Relaxed structures from a DFT study of CH3 adsorbed on Mo(321) precovered with 5.4 C per nm²

They can include metastable forms and reference structures, such as a clean host or a free molecule. Learned potentials proposed many of the starting structures, and made any amorphous part.

A slab (C7H3Mo66), relaxed in rev-vdW-DF2 with the first 30 atoms held:
76
Lattice="9.9571 0 0 -1.9914 11.1768 0 0 0 25" pbc="T T F"
Mo 0 0 6
Mo 7.966 1.863 6
Mo 5.974 3.726 6
Mo 3.983 5.588 6
Mo 1.991 7.451 6
Mo 0 9.314 6
Mo 2.987 0.532 6.841
Mo 0.996 2.395 6.841
Mo 8.961 4.258 6.841
Mo 6.97 6.121 6.841
Mo 4.978 7.983 6.841
Mo 2.987 9.846 6.841
Mo 5.974 1.065 7.683
Mo 3.983 2.927 7.683
Mo 1.991 4.79 7.683
Mo 0 6.653 7.683
Mo 7.966 8.516 7.683
Mo 5.974 10.379 7.683
Mo 8.961 1.597 8.525
Mo 6.97 3.46 8.525
Mo 4.978 5.322 8.525
Mo 2.987 7.185 8.525
Mo 0.996 9.048 8.525
Mo -0.996 10.911 8.525
Mo 3.983 0.266 9.366
Mo 1.991 2.129 9.366
Mo 0 3.992 9.366
Mo 7.966 5.854 9.366
Mo 5.974 7.717 9.366
Mo 3.983 9.58 9.366
Mo -1.007 8.241 10.112
Mo 6.957 10.109 10.147
Mo 6.948 0.8 10.217
Mo 4.975 2.659 10.202
Mo 3.004 4.504 10.22
Mo 1.043 6.347 10.189
Mo 0.065 10.648 11.049
Mo 0.027 1.346 11.07
Mo 7.972 3.16 11.079
Mo 6.028 5.071 11.087
Mo 4.051 6.929 11.082
Mo 2.054 8.774 11.051
Mo -0.958 5.508 11.846
Mo 1.034 3.683 11.935
Mo 2.997 11.131 11.915
Mo 3.008 1.849 11.991
Mo 7.051 7.48 11.994
Mo 5.013 9.295 11.951
Mo 0.015 7.886 12.488
Mo 8.032 9.926 12.581
Mo 7.989 0.463 12.651
Mo 4.063 4.292 12.739
Mo 5.9 2.408 12.757
Mo 2.082 6.038 12.764
Mo 7.089 5.11 13.516
Mo 0.957 1.147 13.638
Mo 4.905 6.886 13.562
Mo 0.805 10.435 13.645
Mo 8.561 2.76 13.664
Mo 2.502 8.436 13.719
C 0.538 3.172 14.191
Mo 0.072 5.243 14.174
C 4.444 8.858 14.229
Mo 4.015 10.937 14.242
Mo 4.03 1.566 14.334
C 6.943 7.141 14.259
C 7.074 1.534 14.359
C 0.989 7.129 14.355
Mo 6.457 9.16 14.381
Mo 2.454 3.584 14.526
C -1.121 10.126 14.512
Mo -1.046 8.012 14.618
C 3.664 2.929 16.259
H 4.554 2.277 16.445
H 4.054 3.953 16.442
H 2.923 2.666 17.033
